Task: estimate the r²SCAN result for Mn3CAs (P-4m2).
Answer: enthalpy of formation -0.13 eV per atom

Q: What does r²SCAN give for the (110) surface plane of zirconium oxide (Zr3O) (Imma)?
A: The workfunction is 3.60 eV.

Task: estimate the r2SCAN+rVV10 result for AuSbO (P-1).
Answer: mean atomic volume 19.1 Å³/atom

Q: What does r²SCAN give for zirconium vanadium silicide (Zr2VSi) (P42/n)?
A: The largest local moment is 2.12 μ_B, the magnetisation μ0M is 0.00 T, the unsigned degree of spin polarisation at EF is 0.00 % and the energy of the lowest non-ferromagnetic order relative to the ferromagnetic state is -188 meV per magnetic atom.

Task: estimate the PBEsol+DMFT at 600 K with a fixed double counting, paramagnetic result for CrRu7Si8 (R3) (double counting: fixed, bands: pbesol, kelvin: 600).
Answer: DMFT bandgap Eg in the PM phase 0.0 eV, local magnetic moment at long times in dynamical mean-field theory 2.53 μ_B and equal-time local moment from DMFT 2.97 μ_B

Q: What does r²SCAN give for ZnMo2O6 (P1)?
A: The enthalpy of formation is -1.93 eV per atom.

Q: What does r²SCAN give for Ca2WAl intermetallic (Imma)?
A: The mass density is 4.13 g/cm^3, the decomposition energy (negative if stable) is 90 meV/atom, the crystal binding energy relative to isolated atoms is 4.00 eV per atom and the density of states at the Fermi level is 0.49 per eV per atom.

Q: What does r²SCAN give for copper gallium oxide (Cu3GaO3) (P1)?
A: The enthalpy of formation is -1.04 eV per atom.

Task: estimate the r2SCAN+rVV10 result for CuPb3 (Cmce) (no spin).
Answer: mean atomic volume 25.4 Å³/atom

Q: What does r²SCAN give for TaRhZn intermetallic (Cmmm)?
A: The calculated VBM–CBM gap is 0.00 eV.

Q: What does r2SCANh give for NiFe2O4 (P4122)?
A: The largest local moment is 3.93 μ_B, the magnetisation μ0M is 0.33 T and the energy of the lowest non-ferromagnetic order relative to the ferromagnetic state is -225 meV per magnetic atom.
In the lab, NiFe2O4 (inverse spinel, Fd-3m) shows an ordered moment of 4.73 μB (for Fe, octahedral B site, neutron diffraction). In the lab, NiFe2O4 (spinel, Fd-3m) shows a saturation magnetisation of 0.339 T (298 K).

Task: estimate the r²SCAN result for silver titanium vanadium oxide (AgTiVO5) (C2/m).
Answer: enthalpy of formation -2.38 eV per atom